Crystal  Space group  Method  Calculated E_gap [eV]
CrF2  P21/c  GGA-PBEsol  0.72